We ran r²SCAN+rVV10 on a-SiBON (19.2 at.% Si, 17.7 at.% B, 59.3 at.% O and 3.8 at.% N) (remark: a learned potential made the glass) and found that its volumetric mass density is 2.118 g cm⁻³, its Young's modulus E is 46.680 GPa, its mean coordination of the cations is 3.489, its bond length averaged over all bonds is 1.524 Å and its ΔE_form is -2.646 eV/atom. When amorphous hafnium magnesium oxide (Mg/(Hf+Mg) = 0.5) is calculated with r²SCAN+rVV10 (remark: a learned potential made the glass), the volumetric mass density is 6.984 g cm⁻³, the Young's modulus E is 134.204 GPa, the mean coordination of the cations is 5.542, the bond length averaged over all bonds is 2.067 Å and the ΔE_form is -3.385 eV/atom. We ran r²SCAN+rVV10 on amorphous hafnium lanthanum silicon oxide (La/(Hf+La+Si) = 0.27, Si/(Hf+La+Si) = 0.13) (remark: a learned potential made the glass) and found that its density d is 7.55 g cm⁻³. When a-S-Ge-Te (34 at.% Ge and 11 at.% Te, balance S) is calculated with r²SCAN+rVV10 (remark: a learned potential made the glass), the volumetric mass density is 3.275 g cm⁻³, the Young's modulus E is 19.542 GPa, the mean coordination number (MCN) is 2.660, the bond length averaged over all bonds is 2.301 Å and the ΔE_form is -0.226 eV/atom. We ran DFT-r2SCAN on Co-Fe-B-Si amorphous alloy (27 at.% Fe, 12 at.% B and 8 at.% Si, balance Co) (remark: a learned potential made the glass) and found that its density d is 7.85 g cm⁻³. When amorphous silicon magnesium oxide (Mg/(Si+Mg) = 0.46) is calculated with r²SCAN+rVV10 (remark: a learned potential made the glass), the volumetric mass density is 2.703 g cm⁻³, the Young's modulus E is 90.883 GPa, the mean coordination of the cations is 4.359, the bond length averaged over all bonds is 1.830 Å and the ΔE_form is -2.986 eV/atom. We ran r²SCAN+rVV10 on a-ITO (In:Sn = 67:33) (remark: a learned potential made the glass) and found that its density d is 6.78 g cm⁻³. When amorphous indium tin aluminum oxide (Sn/(In+Sn+Al) = 0.32, Al/(In+Sn+Al) = 0.25) is calculated with r²SCAN+rVV10 (remark: a learned potential made the glass), the density d is 6.04 g cm⁻³. When amorphous indium germanium oxide (Ge/(In+Ge) = 0.3) is calculated with r²SCAN+rVV10 (remark: a learned potential made the glass), the density d is 6.25 g cm⁻³. When a-Ge-Te-S-Sn (23 at.% Te, 17 at.% S and 10 at.% Sn, balance Ge) is calculated with r²SCAN+rVV10 (remark: a learned potential made the glass), the volumetric mass density is 5.168 g cm⁻³, the Young's modulus E is 42.343 GPa, the mean coordination number (MCN) is 3.210, the bond length averaged over all bonds is 2.593 Å and the ΔE_form is -0.027 eV/atom. When amorphous tantalum titanium lead oxide (Ti/(Ta+Ti+Pb) = 0.31, Pb/(Ta+Ti+Pb) = 0.23) is calculated with r²SCAN+rVV10 (remark: a learned potential made the glass), the density d is 6.83 g cm⁻³. We ran r²SCAN+rVV10 on a-Ge-Se-Sb-Si (31 at.% Se, 18 at.% Sb and 15 at.% Si, balance Ge) (remark: a learned potential made the glass) and found that its volumetric mass density is 4.691 g cm⁻³, its Young's modulus E is 39.212 GPa, its mean coordination number (MCN) is 3.220, its bond length averaged over all bonds is 2.505 Å and its ΔE_form is -0.033 eV/atom. We ran r²SCAN+rVV10 on a-SiLaON (34.8 at.% Si, 5.7 at.% La, 22.6 at.% O and 36.9 at.% N) (remark: a learned potential made the glass) and found that its volumetric mass density is 3.523 g cm⁻³, its Young's modulus E is 156.258 GPa, its mean coordination of the cations is 4.420, its bond length averaged over all bonds is 1.910 Å and its ΔE_form is -1.843 eV/atom. When Ni-P amorphous alloy (24 at.% P, balance Ni) is calculated with DFT-r2SCAN (remark: a learned potential made the glass), the volumetric mass density is 7.989 g cm⁻³, the mean coordination number (MCN) is 11.647, the bond length averaged over all bonds is 2.452 Å and the ΔE_form is -0.338 eV/atom. We ran r²SCAN+rVV10 on a-Hf-Ti-O (cation ratio Hf:Ti = 74:26) (remark: a learned potential made the glass) and found that its density d is 8.19 g cm⁻³. We ran r²SCAN+rVV10 on amorphous aluminum hafnium silicon oxide (Hf/(Al+Hf+Si) = 0.35, Si/(Al+Hf+Si) = 0.19) (remark: a learned potential made the glass) and found that its volumetric mass density is 5.443 g cm⁻³, its Young's modulus E is 128.568 GPa, its mean coordination of the cations is 5.098, its bond length averaged over all bonds is 1.909 Å and its ΔE_form is -3.325 eV/atom. We ran r²SCAN+rVV10 on amorphous hafnium aluminum oxide (Al/(Hf+Al) = 0.38) (remark: a learned potential made the glass) and found that its density d is 7.56 g cm⁻³. We ran r²SCAN+rVV10 on a-Se-Si (49 at.% Si, balance Se) (remark: a learned potential made the glass) and found that its density d is 3.21 g cm⁻³. When amorphous silicon lanthanum aluminum oxide (La/(Si+La+Al) = 0.27, Al/(Si+La+Al) = 0.17) is calculated with a learned potential, the volumetric mass density is 3.548 g cm⁻³, the atomic density (N) is 68.843 atoms/nm³ and the average cation CN is 4.844. When a-Se-Ge-Te (39 at.% Ge and 7 at.% Te, balance Se) is calculated with r²SCAN+rVV10 (remark: a learned potential made the glass), the volumetric mass density is 4.487 g cm⁻³, the Young's modulus E is 21.141 GPa, the mean coordination number (MCN) is 2.770, the bond length averaged over all bonds is 2.431 Å and the ΔE_form is -0.155 eV/atom. When amorphous hafnium lanthanum aluminum oxide (La/(Hf+La+Al) = 0.24, Al/(Hf+La+Al) = 0.14) is calculated with r²SCAN+rVV10 (remark: a learned potential made the glass), the volumetric mass density is 7.785 g cm⁻³, the Young's modulus E is 118.740 GPa, the mean coordination of the cations is 6.219, the bond length averaged over all bonds is 2.181 Å and the ΔE_form is -3.691 eV/atom. When amorphous boron silicon aluminum oxide (Si/(B+Si+Al) = 0.16, Al/(B+Si+Al) = 0.14) is calculated with r²SCAN+rVV10 (remark: a learned potential made the glass; the cells have voids), the density d is 2.02 g cm⁻³. When Fe-P-B amorphous alloy (22 at.% P and 12 at.% B, balance Fe) is calculated with DFT-r2SCAN (remark: a learned potential made the glass), the volumetric mass density is 6.776 g cm⁻³, the mean coordination number (MCN) is 11.345, the bond length averaged over all bonds is 2.470 Å and the ΔE_form is -0.109 eV/atom. When a-As-Ge-Te-Se (28 at.% Ge, 23 at.% Te and 20 at.% Se, balance As) is calculated with r²SCAN+rVV10 (remark: a learned potential made the glass), the volumetric mass density is 4.913 g cm⁻³, the Young's modulus E is 23.747 GPa, the mean coordination number (MCN) is 2.850, the bond length averaged over all bonds is 2.521 Å and the ΔE_form is 0.003 eV/atom. We ran a learned potential on a-AlSiON (24.3 at.% Al, 16.9 at.% Si, 35.9 at.% O and 22.9 at.% N) and found that its volumetric mass density is 2.868 g cm⁻³, its atomic density (N) is 85.276 atoms/nm³ and its average cation CN is 4.164. When a-AlSiON (36 at.% Al, 4.9 at.% Si, 49.6 at.% O and 9.5 at.% N) is calculated with r²SCAN+rVV10 (remark: a learned potential made the glass), the volumetric mass density is 3.048 g cm⁻³, the Young's modulus E is 164.636 GPa, the mean coordination of the cations is 4.392, the bond length averaged over all bonds is 1.805 Å and the ΔE_form is -2.837 eV/atom. When a-Se-Te-Ge-As (28 at.% Te, 22 at.% Ge and 19 at.% As, balance Se) is calculated with r²SCAN+rVV10 (remark: a learned potential made the glass), the volumetric mass density is 4.821 g cm⁻³, the Young's modulus E is 20.646 GPa, the mean coordination number (MCN) is 2.640, the bond length averaged over all bonds is 2.512 Å and the ΔE_form is -0.037 eV/atom. When a-Te-Ge-Sb-Si (20 at.% Ge, 20 at.% Sb and 14 at.% Si, balance Te) is calculated with r²SCAN+rVV10 (remark: a learned potential made the glass), the density d is 5.22 g cm⁻³. We ran r²SCAN+rVV10 on amorphous Sb58Se42 (remark: a learned potential made the glass) and found that its density d is 5.62 g cm⁻³. We ran r²SCAN+rVV10 on amorphous aluminum zirconium oxide (Al0.79Zr0.21O1.605) (remark: a learned potential made the glass) and found that its volumetric mass density is 3.810 g cm⁻³, its Young's modulus E is 141.711 GPa, its mean coordination of the cations is 5.088, its bond length averaged over all bonds is 1.900 Å and its ΔE_form is -3.312 eV/atom. When a-Te-Ge-Ga (29 at.% Ge and 14 at.% Ga, balance Te) is calculated with a learned potential, the volumetric mass density is 5.292 g cm⁻³, the atomic density (N) is 30.777 atoms/nm³ and the average CN is 3.038. When amorphous hafnium yttrium oxide (Y/(Hf+Y) = 0.48) is calculated with r²SCAN+rVV10 (remark: a learned potential made the glass), the volumetric mass density is 7.499 g cm⁻³, the Young's modulus E is 132.699 GPa, the mean coordination of the cations is 6.445, the bond length averaged over all bonds is 2.207 Å and the ΔE_form is -3.806 eV/atom.